DFT results

NH$_4$⁺-assisted cleavage by F⁻ of the Ge–Si bond in a Ge(SiH$_3$)$_2$(OH)-SiH$_3$ cluster representing SiGe in water, explicit solvation by 3 extra waters, 1 molar etchant in preassociated form, direct channel, not via an adduct by ωB97M-V/SMD//B3LYP-D4 (remark: this method missed its lab check; the change with temperature is unreliable; rough, as its top isn't a saddle; ωB97M-V's barriers for Ge and SiGe are far above those from measured etch rates) -> effective activation Gibbs energy at 80 °C (maximum rise above the lowest preceding minimum, reactants included) 154.2 kJ mol⁻¹, log10 of the pseudo-first-order Eyring rate constant per bond in s⁻¹ at 80 °C and 1 mol/L preassociated etchant -9.9